crystal & system & method & remark & log10(net TOF / s⁻¹) at 150 °C, without competing reactions & log10(net TOF / s⁻¹) at 250 °C, without competing reactions & log10(net TOF / s⁻¹) at 350 °C, without competing reactions \\
\hline
amorphous HfO$_{2}$ film surface with an areal OH density of 6.7/nm² & reaction O-H* + InMe3 → O-InMe2* + CH4 (InMe3 = trimethylindium) at a full inhibitor layer of butanethiol (bound by BuSH + OH* → C4H9S* + H2O; 3.3 per nm²), 1.19 nm² supercell, gas pressure 10 Pa & transition-state theory on optB88-vdW//r2SCAN+rVV10 & not checked against measurements; one patch of a glass that a learned potential made; with estimated vibrations & 1.8 & 1.1 & 0.6 \\